Relaxed structures from a DFT study of the reaction SnH3* → SnH2* + H* (decomposition of an adsorbed fragment; the group's H moves to a surface Si atom that is three or more bonds from its site, and its Sn atom bonds to a surface Si atom that is two bonds from its site) at the two atoms of one dimer (Si-SnH3 and Si-H) on otherwise clean Si0.5Ge0.5(001)-2×1, strained to the lattice of Si (−2.0%)

They can include metastable forms and reference structures, such as a clean host or a free molecule. Learned potentials proposed many of the starting structures, and made any amorphous part.

A slab (Ge55H38Si57Sn), relaxed in r2SCAN+rVV10 with the first 64 atoms held:
151
Lattice="15.3748 0 0 0 15.3748 0 0 0 25" pbc="T T F"
H 1.922 0.803 6.033
H 5.766 0.766 6
H 9.609 0.803 6.033
H 13.453 0.766 6
H 1.922 3.04 6.033
H 9.609 3.04 6.033
H 5.766 3.078 6
H 13.453 3.078 6
H 1.922 4.647 6.033
H 5.766 4.647 6.033
H 9.609 4.61 6
H 13.453 4.61 6
H 1.922 6.884 6.033
H 5.766 6.884 6.033
H 9.609 6.921 6
H 13.453 6.921 6
H 1.922 8.453 6
H 5.766 8.453 6
H 9.609 8.453 6
H 13.453 8.491 6.033
H 13.453 10.728 6.033
H 1.922 10.765 6
H 5.766 10.765 6
H 9.609 10.765 6
H 1.922 12.335 6.033
H 5.766 12.335 6.033
H 9.609 12.297 6
H 13.453 12.335 6.033
H 1.922 14.571 6.033
H 5.766 14.571 6.033
H 9.609 14.609 6
H 13.453 14.571 6.033
Si 1.922 1.922 7.018
Ge 5.766 1.922 7.018
Si 9.609 1.922 7.018
Ge 13.453 1.922 7.018
Si 1.922 5.766 7.018
Si 5.766 5.766 7.018
Ge 9.609 5.766 7.018
Ge 13.453 5.766 7.018
Ge 1.922 9.609 7.018
Ge 5.766 9.609 7.018
Ge 9.609 9.609 7.018
Si 13.453 9.609 7.018
Si 1.922 13.453 7.018
Si 5.766 13.453 7.018
Ge 9.609 13.453 7.018
Si 13.453 13.453 7.018
Si 0 1.922 8.424
Ge 3.844 1.922 8.424
Si 7.687 1.922 8.424
Ge 11.531 1.922 8.424
Ge 0 5.766 8.424
Si 3.844 5.766 8.424
Ge 7.687 5.766 8.424
Ge 11.531 5.766 8.424
Ge 0 9.609 8.424
Si 3.844 9.609 8.424
Si 7.687 9.609 8.424
Si 11.531 9.609 8.424
Ge 0 13.453 8.424
Ge 3.844 13.453 8.424
Si 7.687 13.453 8.424
Si 11.531 13.453 8.424
Si 7.674 0 9.792
Si 15.319 0.028 9.813
Ge 7.647 3.819 9.84
Si 11.559 3.846 9.844
Ge 15.311 3.813 9.846
Si 3.877 3.871 9.796
Si 0.001 7.687 9.808
Ge 3.861 7.683 9.812
Ge 7.68 7.708 9.849
Ge 11.574 7.707 9.823
Ge 3.863 11.505 9.829
Si 7.693 11.531 9.767
Si 11.564 11.545 9.765
Si 15.365 11.535 9.824
Ge 11.543 15.339 9.873
Ge 3.835 15.372 9.883
Si 1.899 7.712 11.12
Si 9.647 7.689 11.145
Si 1.904 11.496 11.137
Si 9.631 11.56 11.057
Si 1.843 0.025 11.154
Ge 1.952 3.813 11.153
Ge 9.616 3.815 11.205
Si 9.551 15.34 11.177
Si 13.474 0.004 11.306
Si 13.41 3.817 11.304
Ge 5.727 3.863 11.333
Ge 13.511 7.717 11.29
Ge 5.818 11.524 11.274
Ge 13.456 11.57 11.275
Ge 5.804 15.37 11.327
Ge 5.757 7.678 11.35
Si 9.694 9.642 12.345
Si 1.914 1.892 12.539
Si 9.584 1.858 12.543
Ge 1.951 5.798 12.506
Si 1.969 9.6 12.471
Ge 1.894 13.441 12.501
Si 9.576 13.409 12.495
Ge 9.564 5.807 12.591
Si 13.43 1.92 12.695
Ge 13.481 5.749 12.745
Si 13.51 9.641 12.702
Si 13.465 13.491 12.739
Ge 5.718 1.924 12.814
Ge 5.759 9.628 12.787
Ge 5.777 13.428 12.808
Ge 5.774 5.767 12.872
Si 7.921 9.627 13.8
Ge 11.475 9.617 13.937
Si 0.124 9.612 13.952
Ge 11.415 13.556 14.014
Ge 0.026 1.845 14.06
Ge 11.455 1.829 14.059
Si 3.688 2.022 14.092
Si 0.106 5.831 14.057
Si 3.702 9.68 14.053
Si 3.735 13.306 14.078
Si 7.802 13.347 14.106
Si 0.034 13.572 14.087
Ge 7.768 2.009 14.158
Ge 3.716 5.719 14.171
Ge 11.488 5.835 14.156
Ge 7.79 5.754 14.283
Si 1.001 3.844 14.847
Si 1.006 11.597 14.787
Si 10.526 3.832 14.89
Ge 2.858 15.338 14.896
Si 8.726 15.349 14.879
Si 0.748 7.754 15.256
Si 3.146 7.755 15.28
Si 10.786 7.8 15.3
Si 8.395 7.888 15.3
Si 8.425 11.379 15.276
Ge 10.857 11.543 15.259
Ge 3.27 11.499 15.643
Ge 3.251 3.805 15.721
Ge 0.474 15.363 15.703
Ge 11.009 15.358 15.701
Ge 8.292 3.827 15.82
H 0.137 7.793 16.616
H 3.619 7.819 16.696
H 11.381 7.885 16.666
H 11.443 11.491 16.68
Sn 7.595 9.66 17.1
H 5.88 9.674 17.236
H 8.272 9.698 18.681

A slab (Ge55H36Si57Sn), relaxed in r2SCAN+rVV10 with the first 64 atoms held:
149
Lattice="15.3748 0 0 0 15.3748 0 0 0 25" pbc="T T F"
H 1.922 0.803 6.033
H 5.766 0.766 6
H 9.609 0.803 6.033
H 13.453 0.766 6
H 1.922 3.04 6.033
H 9.609 3.04 6.033
H 5.766 3.078 6
H 13.453 3.078 6
H 1.922 4.647 6.033
H 5.766 4.647 6.033
H 9.609 4.61 6
H 13.453 4.61 6
H 1.922 6.884 6.033
H 5.766 6.884 6.033
H 9.609 6.921 6
H 13.453 6.921 6
H 1.922 8.453 6
H 5.766 8.453 6
H 9.609 8.453 6
H 13.453 8.491 6.033
H 13.453 10.728 6.033
H 1.922 10.765 6
H 5.766 10.765 6
H 9.609 10.765 6
H 1.922 12.335 6.033
H 5.766 12.335 6.033
H 9.609 12.297 6
H 13.453 12.335 6.033
H 1.922 14.571 6.033
H 5.766 14.571 6.033
H 9.609 14.609 6
H 13.453 14.571 6.033
Si 1.922 1.922 7.018
Ge 5.766 1.922 7.018
Si 9.609 1.922 7.018
Ge 13.453 1.922 7.018
Si 1.922 5.766 7.018
Si 5.766 5.766 7.018
Ge 9.609 5.766 7.018
Ge 13.453 5.766 7.018
Ge 1.922 9.609 7.018
Ge 5.766 9.609 7.018
Ge 9.609 9.609 7.018
Si 13.453 9.609 7.018
Si 1.922 13.453 7.018
Si 5.766 13.453 7.018
Ge 9.609 13.453 7.018
Si 13.453 13.453 7.018
Si 0 1.922 8.424
Ge 3.844 1.922 8.424
Si 7.687 1.922 8.424
Ge 11.531 1.922 8.424
Ge 0 5.766 8.424
Si 3.844 5.766 8.424
Ge 7.687 5.766 8.424
Ge 11.531 5.766 8.424
Ge 0 9.609 8.424
Si 3.844 9.609 8.424
Si 7.687 9.609 8.424
Si 11.531 9.609 8.424
Ge 0 13.453 8.424
Ge 3.844 13.453 8.424
Si 7.687 13.453 8.424
Si 11.531 13.453 8.424
Si 7.675 0 9.792
Si 15.321 0.028 9.811
Ge 7.646 3.819 9.838
Si 11.559 3.846 9.842
Ge 15.312 3.814 9.846
Si 3.877 3.871 9.795
Si 0.002 7.687 9.809
Ge 3.854 7.683 9.815
Ge 7.676 7.709 9.848
Ge 11.572 7.707 9.822
Ge 3.865 11.505 9.829
Si 7.695 11.532 9.77
Si 11.565 11.545 9.765
Si 15.367 11.535 9.825
Ge 11.542 15.338 9.873
Ge 3.837 15.372 9.881
Si 1.894 7.712 11.131
Si 9.644 7.688 11.144
Si 1.906 11.495 11.138
Si 9.635 11.561 11.062
Si 1.846 0.026 11.151
Ge 1.952 3.812 11.153
Ge 9.615 3.814 11.202
Si 9.551 15.335 11.18
Si 13.475 0.007 11.302
Si 13.41 3.817 11.302
Ge 5.727 3.862 11.332
Ge 5.752 7.677 11.349
Ge 13.509 7.716 11.287
Ge 5.82 11.526 11.275
Ge 13.456 11.571 11.274
Ge 5.805 15.37 11.325
Si 9.688 9.642 12.346
Si 1.914 1.891 12.536
Si 9.583 1.857 12.539
Ge 1.953 5.795 12.516
Si 1.968 9.602 12.482
Ge 1.896 13.443 12.498
Si 9.574 13.402 12.509
Ge 9.561 5.806 12.588
Si 13.43 1.922 12.692
Ge 13.474 5.75 12.741
Si 13.505 9.641 12.698
Si 13.47 13.495 12.734
Ge 5.716 1.923 12.813
Ge 5.756 9.627 12.785
Ge 5.777 13.431 12.809
Ge 5.773 5.765 12.871
Si 7.914 9.624 13.799
Ge 11.477 9.621 13.939
Si 0.109 9.615 13.959
Ge 11.43 13.572 14.019
Ge 0.027 1.845 14.056
Ge 11.453 1.837 14.052
Si 3.687 2.023 14.09
Si 0.09 5.827 14.065
Si 3.706 9.684 14.058
Si 3.735 13.303 14.077
Si 7.796 13.345 14.116
Si 0.037 13.575 14.082
Ge 7.768 2.008 14.154
Ge 3.721 5.71 14.178
Ge 11.483 5.839 14.153
Ge 7.788 5.754 14.28
Si 0.998 11.598 14.788
Si 0.993 3.845 14.851
Si 10.524 3.836 14.887
Ge 2.857 15.337 14.892
Si 8.726 15.348 14.878
Si 0.769 7.751 15.207
Si 3.16 7.753 15.28
Si 10.785 7.802 15.298
Si 8.393 7.886 15.299
Si 8.42 11.375 15.275
Ge 10.862 11.552 15.271
Ge 3.264 11.501 15.647
Ge 3.246 3.798 15.726
Ge 0.474 15.364 15.701
Ge 11.009 15.373 15.699
Ge 8.29 3.826 15.818
H 3.624 7.818 16.697
H 11.379 7.881 16.664
Sn 7.582 9.657 17.096
H 5.866 9.664 17.211
H 8.241 9.694 18.684

A slab (Ge55H36Si57Sn), relaxed in r2SCAN+rVV10 with the first 64 atoms held:
149
Lattice="15.3748 0 0 0 15.3748 0 0 0 25" pbc="T T F"
H 1.922 0.803 6.033
H 5.766 0.766 6
H 9.609 0.803 6.033
H 13.453 0.766 6
H 1.922 3.04 6.033
H 9.609 3.04 6.033
H 5.766 3.078 6
H 13.453 3.078 6
H 1.922 4.647 6.033
H 5.766 4.647 6.033
H 9.609 4.61 6
H 13.453 4.61 6
H 1.922 6.884 6.033
H 5.766 6.884 6.033
H 9.609 6.921 6
H 13.453 6.921 6
H 1.922 8.453 6
H 5.766 8.453 6
H 9.609 8.453 6
H 13.453 8.491 6.033
H 13.453 10.728 6.033
H 1.922 10.765 6
H 5.766 10.765 6
H 9.609 10.765 6
H 1.922 12.335 6.033
H 5.766 12.335 6.033
H 9.609 12.297 6
H 13.453 12.335 6.033
H 1.922 14.571 6.033
H 5.766 14.571 6.033
H 9.609 14.609 6
H 13.453 14.571 6.033
Si 1.922 1.922 7.018
Ge 5.766 1.922 7.018
Si 9.609 1.922 7.018
Ge 13.453 1.922 7.018
Si 1.922 5.766 7.018
Si 5.766 5.766 7.018
Ge 9.609 5.766 7.018
Ge 13.453 5.766 7.018
Ge 1.922 9.609 7.018
Ge 5.766 9.609 7.018
Ge 9.609 9.609 7.018
Si 13.453 9.609 7.018
Si 1.922 13.453 7.018
Si 5.766 13.453 7.018
Ge 9.609 13.453 7.018
Si 13.453 13.453 7.018
Si 0 1.922 8.424
Ge 3.844 1.922 8.424
Si 7.687 1.922 8.424
Ge 11.531 1.922 8.424
Ge 0 5.766 8.424
Si 3.844 5.766 8.424
Ge 7.687 5.766 8.424
Ge 11.531 5.766 8.424
Ge 0 9.609 8.424
Si 3.844 9.609 8.424
Si 7.687 9.609 8.424
Si 11.531 9.609 8.424
Ge 0 13.453 8.424
Ge 3.844 13.453 8.424
Si 7.687 13.453 8.424
Si 11.531 13.453 8.424
Si 7.681 -0.001 9.794
Si 15.31 0.027 9.817
Ge 7.655 3.817 9.835
Si 11.551 3.844 9.833
Ge 15.301 3.817 9.846
Si 3.88 3.877 9.805
Ge 3.882 7.684 9.808
Ge 7.697 7.71 9.849
Ge 11.568 7.706 9.818
Si 15.371 7.689 9.809
Ge 3.868 11.501 9.834
Si 7.697 11.533 9.762
Si 11.551 11.547 9.763
Si 15.353 11.533 9.829
Ge 11.536 15.337 9.876
Ge 3.841 15.371 9.89
Si 1.911 7.731 11.099
Si 1.899 11.511 11.136
Si 9.622 11.568 11.063
Si 1.839 0.033 11.155
Ge 1.939 3.815 11.16
Ge 9.621 3.817 11.204
Si 9.656 7.705 11.159
Si 9.551 15.324 11.19
Ge 5.739 3.848 11.332
Si 13.397 3.8 11.292
Ge 13.502 7.728 11.285
Ge 5.83 11.531 11.271
Ge 13.44 11.577 11.272
Ge 5.813 15.36 11.332
Si 13.466 15.364 11.313
Ge 5.775 7.682 11.35
Si 9.725 9.659 12.356
Si 9.592 1.859 12.528
Ge 1.995 5.839 12.514
Si 2.006 9.6 12.472
Ge 1.895 13.45 12.514
Si 9.586 13.4 12.524
Si 1.913 1.896 12.557
Ge 9.573 5.81 12.585
Si 13.409 1.911 12.691
Ge 13.421 5.744 12.708
Si 13.419 9.648 12.696
Ge 5.749 1.912 12.821
Ge 5.816 9.637 12.781
Ge 5.817 13.421 12.825
Si 13.412 13.484 12.758
Ge 5.827 5.757 12.854
Si 7.964 9.633 13.813
Si 0.053 9.667 13.907
Si 0.035 5.732 14.032
Si 3.764 9.7 14.041
Ge 11.438 9.771 14.02
Ge 0.002 1.813 14.069
Ge 11.445 1.819 14.062
Si 3.709 2 14.087
Si 3.758 13.3 14.071
Ge 11.389 13.408 14.08
Si 0.006 13.552 14.078
Ge 7.807 1.966 14.153
Ge 3.784 5.685 14.169
Ge 11.474 5.858 14.174
Si 7.824 13.283 14.158
Ge 7.819 5.749 14.29
Si 1.039 3.787 14.829
Si 0.93 7.716 14.752
Si 1.037 11.601 14.772
Si 10.533 3.833 14.882
Ge 2.866 15.321 14.9
Si 8.756 15.291 14.89
Si 3.251 7.75 15.245
Si 8.405 7.883 15.308
Si 10.802 7.853 15.288
Si 8.563 11.348 15.302
Ge 3.291 11.493 15.644
Ge 3.275 3.787 15.721
Ge 11.044 11.548 15.723
Ge 0.479 15.33 15.701
Ge 11.031 15.319 15.679
Ge 8.301 3.802 15.814
H 3.463 7.833 16.719
H 11.385 7.885 16.662
H 5.776 9.626 16.975
Sn 7.502 9.675 17.046
H 7.956 9.63 18.706

A slab (Ge55H36Si57Sn), relaxed in r2SCAN+rVV10 with the first 64 atoms held:
149
Lattice="15.3748 0 0 0 15.3748 0 0 0 25" pbc="T T F"
H 1.922 0.803 6.033
H 5.766 0.766 6
H 9.609 0.803 6.033
H 13.453 0.766 6
H 1.922 3.04 6.033
H 9.609 3.04 6.033
H 5.766 3.078 6
H 13.453 3.078 6
H 1.922 4.647 6.033
H 5.766 4.647 6.033
H 9.609 4.61 6
H 13.453 4.61 6
H 1.922 6.884 6.033
H 5.766 6.884 6.033
H 9.609 6.922 6
H 13.453 6.922 6
H 1.922 8.453 6
H 5.766 8.453 6
H 9.609 8.453 6
H 13.453 8.491 6.033
H 13.453 10.728 6.033
H 1.922 10.765 6
H 5.766 10.765 6
H 9.609 10.765 6
H 1.922 12.335 6.033
H 5.766 12.335 6.033
H 9.609 12.297 6
H 13.453 12.335 6.033
H 1.922 14.571 6.033
H 5.766 14.571 6.033
H 9.609 14.609 6
H 13.453 14.571 6.033
Si 1.922 1.922 7.018
Ge 5.766 1.922 7.018
Si 9.609 1.922 7.018
Ge 13.453 1.922 7.018
Si 1.922 5.766 7.018
Si 5.766 5.766 7.018
Ge 9.609 5.766 7.018
Ge 13.453 5.766 7.018
Ge 1.922 9.609 7.018
Ge 5.766 9.609 7.018
Ge 9.609 9.609 7.018
Si 13.453 9.609 7.018
Si 1.922 13.453 7.018
Si 5.766 13.453 7.018
Ge 9.609 13.453 7.018
Si 13.453 13.453 7.018
Si 0 1.922 8.424
Ge 3.844 1.922 8.424
Si 7.687 1.922 8.424
Ge 11.531 1.922 8.424
Ge 0 5.766 8.424
Si 3.844 5.766 8.424
Ge 7.687 5.766 8.424
Ge 11.531 5.766 8.424
Ge 0 9.609 8.424
Si 3.844 9.609 8.424
Si 7.687 9.609 8.424
Si 11.531 9.609 8.424
Ge 0 13.453 8.424
Ge 3.844 13.453 8.424
Si 7.687 13.453 8.424
Si 11.531 13.453 8.424
Si 7.675 0.003 9.794
Si 15.319 0.029 9.813
Ge 7.659 3.815 9.824
Si 11.606 3.829 9.817
Ge 15.323 3.813 9.849
Si 3.876 3.862 9.775
Ge 3.841 7.695 9.817
Ge 7.673 7.717 9.845
Ge 11.574 7.731 9.821
Si 15.368 7.688 9.816
Ge 3.876 11.499 9.84
Si 7.693 11.526 9.787
Si 11.527 11.526 9.798
Si 15.351 11.533 9.825
Ge 3.841 0 9.883
Ge 11.544 15.351 9.871
Si 1.848 0.026 11.149
Ge 1.973 3.813 11.146
Ge 9.659 3.761 11.126
Si 1.885 7.713 11.143
Si 9.64 7.753 11.134
Si 1.898 11.511 11.12
Si 9.597 11.509 11.142
Si 9.554 0.004 11.178
Si 13.471 0.013 11.304
Ge 5.723 3.832 11.288
Si 13.433 3.812 11.314
Ge 5.743 7.722 11.339
Ge 13.501 7.712 11.3
Ge 5.829 11.508 11.314
Ge 13.439 11.549 11.288
Ge 5.808 15.363 11.332
Ge 9.748 5.783 12.374
Si 1.909 1.895 12.524
Ge 1.946 5.787 12.541
Si 1.901 9.626 12.466
Si 9.543 9.604 12.533
Ge 1.898 13.445 12.499
Si 9.574 13.441 12.47
Si 9.576 1.89 12.573
Si 13.405 1.915 12.713
Si 13.494 9.627 12.736
Si 13.48 13.488 12.719
Ge 5.707 1.926 12.814
Ge 13.527 5.745 12.754
Ge 5.749 5.762 12.752
Ge 5.786 13.429 12.824
Ge 5.783 9.617 12.875
Ge 7.896 5.789 13.836
Ge 0.026 1.866 14.04
Si 0.102 9.539 14.005
Ge 11.463 9.531 14.012
Si 3.672 9.701 14.029
Ge 11.447 13.609 14.009
Ge 11.414 1.861 14.075
Si 3.674 1.994 14.08
Ge 11.485 5.767 14.06
Si 0.115 5.913 14.117
Si 3.736 13.267 14.086
Si 7.838 13.323 14.078
Si 0.036 13.574 14.076
Ge 7.733 1.983 14.206
Ge 3.797 5.634 14.227
Si 7.83 9.654 14.179
Si 0.956 3.887 14.845
Si 2.812 7.691 14.814
Si 0.935 11.566 14.781
Ge 10.511 11.561 14.883
Ge 2.852 15.304 14.887
Si 8.732 15.316 14.899
Si 10.887 3.842 15.292
Si 8.393 7.611 15.297
Si 10.782 7.656 15.306
Ge 8.46 4.026 15.427
Si 0.583 7.76 15.526
Si 8.238 11.529 15.596
Ge 0.471 0.001 15.692
Ge 11.013 0.002 15.711
Ge 3.204 11.476 15.664
Ge 3.216 3.741 15.75
H 11.479 3.848 16.663
H 11.361 7.703 16.679
Sn 7.609 5.907 17.171
H 5.891 5.855 17.273
H 8.256 5.935 18.766

A slab (Ge55H36Si57Sn), relaxed in r2SCAN+rVV10 with the first 64 atoms held:
149
Lattice="15.3748 0 0 0 15.3748 0 0 0 25" pbc="T T F"
H 1.922 0.803 6.033
H 5.766 0.766 6
H 9.609 0.803 6.033
H 13.453 0.766 6
H 1.922 3.04 6.033
H 9.609 3.04 6.033
H 5.766 3.078 6
H 13.453 3.078 6
H 1.922 4.647 6.033
H 5.766 4.647 6.033
H 9.609 4.61 6
H 13.453 4.61 6
H 1.922 6.884 6.033
H 5.766 6.884 6.033
H 9.609 6.922 6
H 13.453 6.922 6
H 1.922 8.453 6
H 5.766 8.453 6
H 9.609 8.453 6
H 13.453 8.491 6.033
H 13.453 10.728 6.033
H 1.922 10.765 6
H 5.766 10.765 6
H 9.609 10.765 6
H 1.922 12.335 6.033
H 5.766 12.335 6.033
H 9.609 12.297 6
H 13.453 12.335 6.033
H 1.922 14.571 6.033
H 5.766 14.571 6.033
H 9.609 14.609 6
H 13.453 14.571 6.033
Si 1.922 1.922 7.018
Ge 5.766 1.922 7.018
Si 9.609 1.922 7.018
Ge 13.453 1.922 7.018
Si 1.922 5.766 7.018
Si 5.766 5.766 7.018
Ge 9.609 5.766 7.018
Ge 13.453 5.766 7.018
Ge 1.922 9.609 7.018
Ge 5.766 9.609 7.018
Ge 9.609 9.609 7.018
Si 13.453 9.609 7.018
Si 1.922 13.453 7.018
Si 5.766 13.453 7.018
Ge 9.609 13.453 7.018
Si 13.453 13.453 7.018
Si 0 1.922 8.424
Ge 3.844 1.922 8.424
Si 7.687 1.922 8.424
Ge 11.531 1.922 8.424
Ge 0 5.766 8.424
Si 3.844 5.766 8.424
Ge 7.687 5.766 8.424
Ge 11.531 5.766 8.424
Ge 0 9.609 8.424
Si 3.844 9.609 8.424
Si 7.687 9.609 8.424
Si 11.531 9.609 8.424
Ge 0 13.453 8.424
Ge 3.844 13.453 8.424
Si 7.687 13.453 8.424
Si 11.531 13.453 8.424
Si 7.673 -0.001 9.793
Si 15.318 0.028 9.812
Ge 7.653 3.819 9.84
Si 11.566 3.849 9.846
Ge 15.315 3.817 9.85
Si 3.886 3.871 9.791
Ge 3.846 7.682 9.819
Ge 7.679 7.707 9.849
Ge 11.574 7.707 9.824
Si 15.37 7.685 9.816
Ge 3.866 11.507 9.825
Si 7.694 11.531 9.767
Si 11.566 11.544 9.768
Si 15.359 11.537 9.822
Ge 11.541 15.339 9.871
Ge 3.837 15.372 9.881
Si 1.846 0.029 11.149
Ge 1.967 3.816 11.144
Si 1.888 7.718 11.141
Si 9.645 7.689 11.146
Si 1.903 11.513 11.121
Si 9.632 11.56 11.057
Ge 9.622 3.815 11.205
Si 9.55 15.34 11.177
Si 13.47 0.006 11.302
Si 13.415 3.827 11.313
Ge 5.732 3.853 11.332
Ge 5.749 7.673 11.344
Ge 13.503 7.716 11.3
Ge 5.819 11.523 11.272
Ge 13.457 11.564 11.284
Ge 5.803 15.364 11.327
Si 9.692 9.642 12.345
Si 1.916 1.898 12.523
Si 9.585 1.859 12.543
Ge 1.914 5.791 12.537
Si 1.927 9.629 12.468
Ge 1.889 13.447 12.498
Si 9.572 13.408 12.496
Ge 9.564 5.806 12.591
Si 13.427 1.922 12.689
Si 13.521 9.638 12.719
Si 13.459 13.495 12.734
Ge 5.717 1.915 12.816
Ge 13.492 5.755 12.769
Ge 5.762 9.619 12.778
Ge 5.771 13.421 12.811
Ge 5.783 5.764 12.866
Si 7.919 9.623 13.8
Ge 11.475 9.612 13.937
Ge 0.031 1.874 14.035
Si 0.121 9.553 13.994
Si 3.7 9.696 14.035
Ge 11.411 13.553 14.014
Ge 11.456 1.829 14.061
Si 3.68 1.992 14.08
Si 0.091 5.928 14.124
Si 3.728 13.267 14.081
Si 7.798 13.344 14.108
Si 0.027 13.581 14.078
Ge 7.769 2.004 14.155
Ge 3.756 5.628 14.22
Ge 11.484 5.836 14.158
Ge 7.793 5.748 14.286
Si 0.94 3.899 14.845
Si 2.808 7.693 14.818
Si 0.946 11.579 14.779
Si 10.526 3.831 14.892
Ge 2.85 15.305 14.885
Si 8.725 15.344 14.881
Si 10.78 7.799 15.303
Si 8.39 7.885 15.301
Si 8.422 11.375 15.277
Ge 10.854 11.539 15.258
Si 0.579 7.781 15.525
Ge 0.469 0.009 15.69
Ge 3.218 11.477 15.663
Ge 11.008 15.356 15.702
Ge 3.195 3.739 15.751
Ge 8.29 3.818 15.822
H 11.369 7.887 16.67
H 11.438 11.49 16.68
Sn 7.598 9.655 17.106
H 5.885 9.66 17.267
H 8.298 9.691 18.675

A slab (Ge55H38Si57Sn), relaxed in r2SCAN+rVV10 with the first 64 atoms held:
151
Lattice="15.3748 0 0 0 15.3748 0 0 0 25" pbc="T T F"
H 1.922 0.803 6.033
H 5.766 0.766 6
H 9.609 0.803 6.033
H 13.453 0.766 6
H 1.922 3.04 6.033
H 9.609 3.04 6.033
H 5.766 3.078 6
H 13.453 3.078 6
H 1.922 4.647 6.033
H 5.766 4.647 6.033
H 9.609 4.61 6
H 13.453 4.61 6
H 1.922 6.884 6.033
H 5.766 6.884 6.033
H 9.609 6.921 6
H 13.453 6.921 6
H 1.922 8.453 6
H 5.766 8.453 6
H 9.609 8.453 6
H 13.453 8.491 6.033
H 13.453 10.728 6.033
H 1.922 10.765 6
H 5.766 10.765 6
H 9.609 10.765 6
H 1.922 12.335 6.033
H 5.766 12.335 6.033
H 9.609 12.297 6
H 13.453 12.335 6.033
H 1.922 14.571 6.033
H 5.766 14.571 6.033
H 9.609 14.609 6
H 13.453 14.571 6.033
Si 1.922 1.922 7.018
Ge 5.766 1.922 7.018
Si 9.609 1.922 7.018
Ge 13.453 1.922 7.018
Si 1.922 5.766 7.018
Si 5.766 5.766 7.018
Ge 9.609 5.766 7.018
Ge 13.453 5.766 7.018
Ge 1.922 9.609 7.018
Ge 5.766 9.609 7.018
Ge 9.609 9.609 7.018
Si 13.453 9.609 7.018
Si 1.922 13.453 7.018
Si 5.766 13.453 7.018
Ge 9.609 13.453 7.018
Si 13.453 13.453 7.018
Si 0 1.922 8.424
Ge 3.844 1.922 8.424
Si 7.687 1.922 8.424
Ge 11.531 1.922 8.424
Ge 0 5.766 8.424
Si 3.844 5.766 8.424
Ge 7.687 5.766 8.424
Ge 11.531 5.766 8.424
Ge 0 9.609 8.424
Si 3.844 9.609 8.424
Si 7.687 9.609 8.424
Si 11.531 9.609 8.424
Ge 0 13.453 8.424
Ge 3.844 13.453 8.424
Si 7.687 13.453 8.424
Si 11.531 13.453 8.424
Si 7.672 0 9.792
Si 15.319 0.028 9.813
Ge 7.647 3.819 9.84
Si 11.56 3.846 9.843
Ge 15.311 3.813 9.846
Si 3.876 3.871 9.796
Si 0.002 7.687 9.809
Ge 3.861 7.683 9.812
Ge 7.68 7.709 9.849
Ge 11.575 7.707 9.822
Ge 3.862 11.505 9.829
Si 7.692 11.532 9.768
Si 11.564 11.545 9.765
Si 15.365 11.535 9.825
Ge 11.543 15.339 9.873
Ge 3.834 15.372 9.883
Si 1.9 7.714 11.121
Si 9.647 7.69 11.144
Si 1.904 11.498 11.138
Si 9.63 11.562 11.057
Si 1.843 0.028 11.156
Ge 1.951 3.815 11.154
Ge 9.617 3.817 11.203
Si 9.55 15.342 11.176
Si 13.473 0.004 11.306
Si 13.41 3.816 11.304
Ge 5.726 3.862 11.333
Ge 13.511 7.716 11.289
Ge 5.817 11.523 11.274
Ge 13.456 11.569 11.275
Ge 5.803 15.37 11.327
Ge 5.757 7.678 11.35
Si 9.695 9.644 12.344
Si 1.912 1.896 12.54
Si 9.584 1.86 12.54
Ge 1.95 5.799 12.506
Si 1.968 9.602 12.473
Ge 1.892 13.443 12.502
Si 9.575 13.411 12.496
Ge 9.564 5.808 12.589
Si 13.429 1.919 12.695
Ge 13.48 5.748 12.745
Si 13.511 9.64 12.702
Si 13.464 13.491 12.738
Ge 5.717 1.923 12.814
Ge 5.758 9.628 12.788
Ge 5.775 13.427 12.808
Ge 5.772 5.766 12.871
Si 7.922 9.626 13.798
Ge 11.476 9.615 13.937
Si 0.123 9.608 13.953
Ge 11.414 13.556 14.014
Ge 0.024 1.842 14.063
Ge 11.452 1.828 14.058
Si 3.688 2.021 14.092
Si 0.106 5.828 14.056
Si 3.702 9.68 14.055
Si 3.734 13.303 14.08
Si 7.8 13.345 14.108
Si 0.032 13.569 14.087
Ge 7.77 2.006 14.153
Ge 3.715 5.716 14.171
Ge 11.486 5.834 14.155
Ge 7.789 5.752 14.279
Si 1.001 11.594 14.79
Si 0.997 3.84 14.852
Si 10.524 3.831 14.89
Ge 2.857 15.336 14.895
Si 8.725 15.344 14.881
Si 0.747 7.75 15.257
Si 3.145 7.753 15.28
Si 10.787 7.798 15.3
Si 8.395 7.885 15.297
Si 8.428 11.377 15.275
Ge 10.859 11.542 15.26
Ge 3.265 11.497 15.646
Ge 3.249 3.803 15.722
Ge 0.474 15.359 15.704
Ge 11.008 15.357 15.701
Ge 8.289 3.824 15.817
H 0.136 7.79 16.617
H 3.616 7.816 16.696
H 11.381 7.885 16.666
H 11.449 11.492 16.679
H 5.832 9.672 17.097
Sn 7.553 9.657 17.076
H 8.123 9.695 18.699
